We ran LDA on rhombohedral Hg3Cs3P2 (#166) (remark: doubtful: it includes the strain energy of another functional's geometry) and found that its ΔEf is -0.1 eV per atom. We ran PET-OMat-S (machine-learned potential) on tetragonal Rh2CrCa (#123) and found that its ΔEf is -0.1 eV per atom. When MgSn5Te6 (C2/m) is calculated with PBEsol, the ΔEf is -0.4 eV per atom. We ran HSE06 on monoclinic Ti4CrNbSi2C8 (#6) and found that its ΔEf is -0.1 eV per atom. When monoclinic ZnSn3Mg2O6 (#6) is calculated with LDA (remark: doubtful: it includes the strain energy of another functional's geometry), the ΔEf is -1.9 eV per atom. We ran HSE06 on tetragonal Pt4Mo (#139) and found that its ΔEf is -0.2 eV per atom. When tetragonal NbTi2CrN4 (#119) is calculated with PET-OMat-S (machine-learned potential), the ΔEf is -1.2 eV per atom. When LaAuCu2 (Amm2) is calculated with optB88-vdW (remark: doubtful: it includes the strain energy of another functional's geometry), the ΔEf is -0.4 eV per atom. When hexagonal MoHgF6 (#194) is calculated with r²SCAN, the ΔEf is -2.3 eV per atom. We ran r2SCAN+D3(BJ) on monoclinic SiH2F2 (#15) and found that its ΔEf is -1.7 eV per atom. We ran MS0 on In3S4 (C2/m) and found that its ΔEf is -0.5 eV per atom. When tetragonal ordered Mg0.25Zn0.25Hg0.5Te (#121) is calculated with HSE06, the ΔEf is -0.5 eV per atom. Experimentally, VB (Cmcm) has a formation enthalpy of -138.49 kJ/mol (298 K). We ran r²SCAN on CrB-type VB (Cmcm) (remark: doubtful: it includes the strain energy of another functional's geometry) and found that its ΔEf is -0.9 eV per atom. We ran PBEsol on orthorhombic YLaMgO4 (#39) and found that its ΔEf is -3.3 eV per atom. When Sb3AsSeS2 (Cm) is calculated with rev-vdW-DF2, the ΔEf is -0.1 eV per atom. We ran PBEsol on SrRuO3 (P63/mmc) and found that its ΔEf is -1.9 eV per atom.